{"formula": "HfSiO₄ (hafnium silicate)", "sg": "#141", "case": "Hᵢ, charge +1, C1 symmetry, local vibrational mode: the 3rd highest of 4, a bend or wag of H across its bond to O, in a phonon gap", "xc": "HSE06 at r2SCAN's lattice", "remark": "its lab check passed, but had no case like this", "harmonic frequency ω [cm⁻¹]": 830}
{"formula": "polar orthorhombic (Pca21) HfO₂ with Gd on 6.25% of the cation sites and compensating vacancies on 1.56% of the O sites", "case": "zero pressure, one Hf₃₀Gd₂O₆₃ SQS", "xc": "r2SCAN", "remark": "not checked against measurements", "isotropic aggregate bulk modulus, (KV + KR)/2 [GPa]": 210, "G_VRH [GPa]": 107}
{"formula": "monoclinic hafnium oxide", "case": "Nᵢ, charge -1, on the O site with 3 Hf at 2.04 to 2.14 Å, atom: Hf with 1 N at 2.09 Å and 7 O at 2.10 to 2.30 Å, 2.1 Å from the defect", "xc": "r2SCAN ΔSCF", "remark": "such values missed their lab check, which had only other elements; the frozen core may make Hf's shifts 10 to 20% too large", "Hf 4f core-level shift relative to the perfect crystal [eV]": -0.54, "initial-state component of the hafnium 4f XPS chemical shift, referenced to the defect-free host [eV]": -0.41, "ΔEB(Hf 4f) due to final-state effects (vs. the pristine host) [eV]": -0.13}
{"formula": "the gas-phase dissociative electron attachment e⁻ + pyrrole → C4H4N (SMILES C1=C[N]C=C1) + H⁻", "xc": "r2SCAN-D4//ωB97X-D3(BJ)", "remark": "not checked against measurements", "minimum energy thermochemically required for the reaction at 0 K [eV]": 3.24}